Calculated properties

Formula  Case  Functional  Remark  Adsorbate-induced VL shift vs. the surface before adsorption [eV]
amorphous HfO2 with 6.7 F atoms/nm²  intact adsorbed Mo(CO)6, coverage 0.84 per nm²  r2SCAN on r2SCAN+rVV10 geometries  one small patch, and a learned potential made the glass; the surface is metastable, as it has a lower form  -0.64